{"formula": "tin(II) fluoride", "sg": "P-3m1, no. 164", "xc": "r2SCAN + SOC", "r2SCAN gap with the coupling [eV]": 3.38}
{"formula": "TiCoB", "sg": "Pnma, no. 62", "xc": "r²SCAN", "absorption of a small sphere in water (400 to 700 nm) [μm²/μm³]": 11, "absorption of a small sphere in water (700 to 1350 nm) [μm²/μm³]": 3.7}
{"formula": "ScPt7P2", "sg": "I4/mmm, no. 139", "xc": "r²SCAN", "wavelength (dip in reflectance) [nm]": 490, "reflectance (dip in reflectance) [%]": 50}
{"formula": "PrPdAl", "sg": "P-62m", "xc": "r²SCAN", "volume [Å³ per atom]": 21.5}
{"formula": "Sc3Ag2Al2", "sg": "Cmmm, no. 65", "xc": "r²SCAN", "elastic constant (C44) [GPa]": 21.7, "elastic constant (C55) [GPa]": 75.9, "elastic constant (C66) [GPa]": 47.0}
{"formula": "dirubidium manganese tetrachloride", "sg": "I4/mmm, no. 139", "xc": "HSE", "calculated band gap [eV]": 5.40}
{"formula": "Rb2PdWS4", "sg": "Fddd", "xc": "r2SCAN+rVV10", "hole mass (along c) [m_e]": 1.5, "hole mass (along a) [m_e]": 1.5, "hole mass (along b) [m_e]": 3.6}
{"formula": "Sr2ThS4", "sg": "Pbam", "xc": "r2SCAN+rVV10", "field gradient Vzz (Sr) [×10²¹ V/m²]": 3.78, "field gradient's asymmetry (Sr)": 0.67, "quadrupole coupling size (Sr) [MHz]": 27.9, "highest NQR line (Sr) [MHz]": 4.48, "field gradient Vzz (Th) [×10²¹ V/m²]": 23.2, "field gradient's asymmetry (Th)": 0.61}